Calculated properties

r2SCAN predicts that TiNb4Zn (P4/mmm, No. 123) has a real part of the dielectric function at 633 nm of -5.5 and an imaginary permittivity ε″ at 633 nm of 22.
r2SCAN gives Y4CuAu3 (Pmm2) a cell volume per atom of 23 Å³ per atom.
r2SCAN+rVV10 gives KY2I7 (Cmmm, No. 65) an average Bader charge of K of 0.91 e, an average Bader charge of Y of 1.97 e and an average Bader charge of I of -0.69 e.
r2SCAN predicts that La3CoAl (C2/m, No. 12) has an Al quadrupolar coupling magnitude of 4.63 MHz and an Al NQR frequency ν_NQR (highest line) of 1.27 MHz.
r2SCAN gives K2YbP4O12 (I-4, No. 82) an average Bader charge of K of 0.89 e, an average Bader charge of Yb of 1.72 e, an average Bader charge of P of 3.85 e and an average Bader charge of O of -1.57 e.
r2SCAN gives Sr2Au15Sb2 (R-3m) an average Bader charge of Sr of 1.50 e, an average Bader charge of Au of -0.24 e and an average Bader charge of Sb of 0.30 e.
r2SCAN gives filled skutterudite BaOs4Sb12 a formation energy per atom of -0.2 eV/atom.
r2SCAN predicts that ZrRu3Ga2 (P-3m1, No. 164) (remark: metallic, and in good metals electrons carry most of the heat) has a bulk/shear modulus ratio of 2.26, a longitudinal sound velocity v_L of 5.80 km s⁻¹, a transverse sound velocity of 3.06 km s⁻¹, a Debye sound velocity v_D of 3.42 km s⁻¹, a characteristic Debye temperature Θ of 416 K and a theoretical minimum κ_L of 1.1 W/m-K.
r2SCAN predicts that RhPd14Zn (Amm2, No. 38) has a per-atom electron population of the occupied Rh(4d) states of 8.2, a DOS-weighted average of E − E_F over occupied Rh 4d states of -2.39 eV, a per-atom electron population of the occupied Pd(4d) states of 9.3, a DOS-weighted average of E − E_F over occupied Pd 4d states of -2.62 eV, a per-atom electron population of the occupied Zn(3d) states of 10 and a DOS-weighted average of E − E_F over occupied Zn 3d states of -6.94 eV.
r2SCAN gives Y2CoIrAl (Imm2, No. 44) a real part of the dielectric function at 633 nm of 0.55 and an imaginary permittivity ε″ at 633 nm of 19.
HSE06 gives CeSb3S6 (P2_1/m, No. 11) a theoretical E_g of 1.6 eV.
r2SCAN gives BiGaTeO6 (P312, No. 149) a bulk/shear modulus ratio of 2.22, a longitudinal sound velocity v_L of 5.79 km s⁻¹, a transverse sound velocity of 3.07 km s⁻¹, a Debye sound velocity v_D of 3.43 km s⁻¹, a characteristic Debye temperature Θ of 436 K and a theoretical minimum κ_L of 1.2 W/m-K.
r2SCAN predicts that Ba3Y2OsO9 (P-3m1) has a magnetisation μ_0M of 0.10 T and a DOS spin polarization at E_F of 100 %.
r2SCAN gives Sc4CoRh2Zn (R-3m, No. 166) an orbital-resolved DOS at E_F for Sc 3d (eV⁻¹ per Sc atom) of 0.35, an orbital-resolved DOS at E_F for Co 3d (eV⁻¹ per Co atom) of 0.21, an orbital-resolved DOS at E_F for Rh 4d (eV⁻¹ per Rh atom) of 0.24 and an orbital-resolved DOS at E_F for Zn 3d (eV⁻¹ per Zn atom) of 0.012.
r2SCAN gives BaCu4Al8 (I4/mmm, No. 139) an average imaginary part of the interband relative permittivity (800–2500 nm) of 51.
r2SCAN predicts that Ag4SiP8 (I41/a) has a per-atom electron population of the occupied Ag(4d) states of 9.8, an occupied Ag 4d band center relative to the valence band maximum of -4.29 eV, a per-atom electron population of the occupied Si(3p) states of 2.5, an occupied Si 3p band center relative to the valence band maximum of -5.53 eV, a per-atom electron population of the occupied P(3p) states of 3.6 and an occupied P 3p band center relative to the valence band maximum of -4.14 eV.